First-principles data

| Compound | Space group | Functional | ΔHf [eV per atom] |
|---|---|---|---|
| Cs3VO3S | P21/m | r2SCAN+rVV10 | -2.22 |
| ZrVAl | P4mm | DFT-r2SCAN | -0.28 |
| CaIn2Sb2 | P63/mmc | r2SCAN+rVV10 | -0.57 |
| Sc3PdAu2In3 | P-62m | DFT-r2SCAN | -0.80 |
| NaBi(SeO4)2 | C2/m | DFT-r2SCAN | -1.06 |
| Nb8Ru | I4/mmm | DFT-r2SCAN | -0.13 |
| RbFeRuAs2 | I-4m2 | DFT-r2SCAN | -0.40 |
| KWO2F3 | Imma | DFT-r2SCAN | -2.77 |
| MgZr6Bi | Amm2 | DFT-r2SCAN | -0.07 |
| FrKSnS3 | C2/m | r2SCAN+rVV10 | -1.11 |
| NiPd2As2 | Ibam | DFT-r2SCAN | -0.38 |
| CsAgF2 | Cmcm | DFT-r2SCAN | -2.00 |
| ScCu8Ga3 | P3m1 | DFT-r2SCAN | -0.11 |
| CaPt3As | P4/nmm | DFT-r2SCAN | -0.80 |
| Mg2MoGa3 | Cmcm | DFT-r2SCAN | -0.22 |
| SrCa2PdN | P4/mmm | DFT-r2SCAN | -0.67 |